compound & symmetry & theory & theoretical electronic band gap [eV] \\
\hline
HfPt₅Bi₂ & I4/mmm, tetragonal & r2SCAN & 0.00 \\